First-principles data

Formula, Symmetry, Case, Functional, Remark, Result
CdMg2O3, Cc, -, r2SCAN, signs depend on the cell's orientation, electro-optic coefficient r51 0.85 pm/V; electro-optic coefficient r42 0.83 pm/V; electro-optic coefficient r31 -0.09 pm/V; electro-optic coefficient r53 -0.04 pm/V
SiTeS, P2_1/c, electrons in the conduction band, r2SCAN+SOC, -, thermoelectric power at room temperature and a carrier density of 1e+18 cm⁻³ -594 μV/K; thermoelectric power at room temperature and a carrier density of 1e+19 cm⁻³ -396 μV/K; thermoelectric power at room temperature and a carrier density of 1e+20 cm⁻³ -202 μV/K; thermoelectric power at room temperature and a carrier density of 1e+21 cm⁻³ -46 μV/K
ZnIn2Se4 (zinc indium selenide), P-42m, -, r2SCAN+rVV10 and r2SCAN, -, wavenumber of the most intense infrared band 192 1/cm; highest infrared intensity among the vibrational modes 329 km/mol; sum of IR intensities 1223 km/mol; highest infrared-active longitudinal optical mode frequency 241 1/cm
Ga3AsSe3, Cm, -, r2SCAN+rVV10, -, vibrational free energy at 50 K 30 meV per atom; vibrational free energy at 100 K 26 meV per atom; vibrational free energy at 200 K 5 meV per atom; vibrational free energy at 298 K -27 meV per atom; vibrational free energy at 600 K -166 meV per atom; vibrational free energy at 1000 K -410 meV per atom
VNbBaO6, P3, -, r2SCAN, signs depend on the cell's orientation, piezoelectric stress coefficient e11 -0.20 C/m²; piezoelectric stress coefficient e14 -0.11 C/m²; piezoelectric stress coefficient e15 0.23 C/m²; piezoelectric stress coefficient e22 0.30 C/m²; piezoelectric stress coefficient e31 0.28 C/m²; piezoelectric stress coefficient e33 0.32 C/m²
VCaSrF6, P-31c, -, r2SCAN+U, -, vibrational free energy at 50 K 45 meV per atom; vibrational free energy at 100 K 42 meV per atom; vibrational free energy at 200 K 29 meV per atom; vibrational free energy at 298 K 5 meV per atom; vibrational free energy at 600 K -106 meV per atom; vibrational free energy at 1000 K -311 meV per atom
BiLu3O3, C2/m, -, r2SCAN, -, average on-site force constant of Lu 182 N/m; average on-site force constant of Bi 101 N/m; average on-site force constant of O 158 N/m
SrCo2O4, P21/m, at 600 K, r2SCAN+U, -, phonon frequency below which 50% of the heat is carried for a grain size of 100 nm 143 1/cm; phonon frequency below which 90% of the heat is carried for a grain size of 100 nm 354 1/cm
PdGeS3, C2/m, -, r2SCAN+rVV10, -, square root of the per-axis mean-square displacement (MSD) of Pd at 0 K 0.040 Å; square root of the per-axis mean-square displacement (MSD) of Ge at 0 K 0.043 Å; square root of the per-axis mean-square displacement (MSD) of S at 0 K 0.053 Å
RhAsP, P2_1/c, at 300 K, r2SCAN, -, intragrain lattice thermal conductivity along a for a grain size of 100 nm 15 W/m-K; lattice thermal conductivity along the b axis within a single 100 nm grain 18 W/m-K; intragranular κ_lat along the c axis (grain size 100 nm) 16 W/m-K
cristobalite-type phosphorus oxynitride, I2_12_12_1, -, r2SCAN, -, average on-site force constant of P 897 N/m; average on-site force constant of O 393 N/m; average on-site force constant of N 538 N/m
AlInZnTeSe3, P1, at 600 K, r2SCAN+rVV10, -, lattice component of thermal conductivity (κ_l) 2.6 W/m-K; lattice thermal conductivity without isotope scattering 2.6 W/m-K; polycrystalline lattice thermal conductivity (100 nm grain size) 1.7 W/m-K; phonon thermal diffusivity D_ph 1.7 mm²/s; C_V per unit volume 1.52 MJ/(m³ K); heat-capacity-weighted anharmonic linewidth-to-frequency ratio in percent 2.3
K4Ru2OCl10 (potassium μ-oxo-bis(pentachlororuthenate(IV))), I4/mmm, -, r2SCAN+rVV10, -, "298 K rms displacement ⟨u_c²⟩^(1/2) of chlorine atoms 0.148 Å; u_rms,⊥c(Cl, 298 K) 0.146 Å"
Sb5Se8, F-43m, -, r2SCAN+rVV10, -, nearest-neighbour Sb–Se distance 2.59 Å
Ta2La3N5Se2, I4/mmm, free holes, HSE06+SOC, -, maximum power factor per unit relaxation time (PF/τ) at room temperature 4.9 ×10¹⁰ W/(m K² s); maximum power factor per unit relaxation time (PF/τ) at 600 K 13 ×10¹⁰ W/(m K² s); maximum power factor per unit relaxation time (PF/τ) at 900 K 28 ×10¹⁰ W/(m K² s)
InSe3, P1, at 300 K, r2SCAN+rVV10, -, "median phonon group velocity (heat-carrying modes, κ_max direction) 1.2 km/s; median relaxation time of heat-carrying phonons along the highest-κ direction 6.4 ps"